Compound	Case	Functional	Remark	Absolute IR intensity A per cell (E ∥ surface, both directions summed) [km/mol]
α-cristobalite SiO2(101) surface with 4.9 single silanol groups per nm²	band of the O-H stretch of OH bonded to Si (one mode per cell) at the reacting site after the step O-SiMe3* + MoO2Cl2 → O-MoO2Cl* + SiMe3Cl (earlier: SiMe3(NMe2) binds at O-H and loses NMe2 as HNMe2), lateral cell size 1.6 nm²	DFT (PBEsol)	not checked against measurements; the product may have lower forms; rough, from few k-points	5.7